Simulation summary

Formula; Space group; System; Theory; Result
ordered MgSe0.25Te0.75; #121; (001) biaxial strain, ε = +0.8%; r2SCAN meta-GGA; "lowest optical phonon at the zone centre (negative if imaginary) 64.59 cm⁻¹; mean electronic relative permittivity 4.827; long-wavelength refractive index (mean over directions) 2.197; birefringence (extraordinary less ordinary index) -0.003"
BaGaSr; #216; -; HISS; lowest optical phonon at the zone centre (negative if imaginary) 94.32 cm⁻¹
ordered Mg0.4Hg0.4Zn0.2S; #160; under biaxial strain of -2.25% in the (11-20) plane, other dimensions fixed; r2SCAN meta-GGA; lowest optical phonon at the zone centre (negative if imaginary) 11.22 cm⁻¹
Ba3O4Pt; #139; -; optB88-vdW; lowest optical phonon at the zone centre (negative if imaginary) 34.71 cm⁻¹
Ga5InSb6; #146; under biaxial strain of +2% in the (0001) plane, other dimensions fixed; PET-OMAD-S (machine-learned potential); lowest optical phonon at the zone centre (negative if imaginary) 37.94 cm⁻¹
ordered Ga0.5Al0.5N; #122; (001) biaxial strain, ε = -1.5%; r2SCAN meta-GGA; "lowest optical phonon at the zone centre (negative if imaginary) 218.7 cm⁻¹; mean lattice thermal conductivity at 300 K 107.4 W/(m K); lattice thermal conductivity across the c axis at 300 K 104.5 W/(m K); lattice thermal conductivity along the c axis at 300 K 113.1 W/(m K); mean lattice thermal conductivity at 300 K with a single isotope of each element 113.6 W/(m K)"
RuPtCuAl; F-43m; -; HISS; lowest optical phonon at the zone centre (negative if imaginary) 174.3 cm⁻¹
ordered Sn0.5Ge2.5C; #160; under biaxial strain of +1.5% in the (0001) plane, other dimensions fixed; PET-OMAD-S (machine-learned potential); lowest optical phonon at the zone centre (negative if imaginary) 47.16 cm⁻¹
Cl2Hg2P; #12; -; DFT (PBEsol); "lowest optical phonon at the zone centre (negative if imaginary) 24.34 cm⁻¹; mean electronic relative permittivity 7.192; long-wavelength refractive index (mean over directions) 2.682"
Hg2I2P; #2; -; HSE06+D3(BJ); lowest optical phonon at the zone centre (negative if imaginary) 28.86 cm⁻¹
ordered CdS0.2Se0.6Te0.2; #160; uniaxially strained by +2.4% along [11-20]; DFT (PBEsol); lowest optical phonon at the zone centre (negative if imaginary) 21.31 cm⁻¹
MoReV2; #216; constrained to the V2MoCr lattice; MACE-MPA-0 (machine-learned potential); lowest optical phonon at the zone centre (negative if imaginary) 234.3 cm⁻¹
CMgN2; #166; (11-20) biaxial strain, ε = -1%; r2SCAN meta-GGA; lowest optical phonon at the zone centre (negative if imaginary) 268.4 cm⁻¹
ordered Ba0.5Sr0.5TeO3; #148; -; DFT (PBEsol); "lowest optical phonon at the zone centre (negative if imaginary) 71.02 cm⁻¹; mean electronic relative permittivity 3.663; long-wavelength refractive index (mean over directions) 1.914; birefringence (extraordinary less ordinary index) -0.195"
CoCuGa2; #119; -; PET-OMat-S (machine-learned potential); lowest optical phonon at the zone centre (negative if imaginary) 108.3 cm⁻¹
C6Ge5W; #21; -; DFT (PBEsol); lowest optical phonon at the zone centre (negative if imaginary) 135.1 cm⁻¹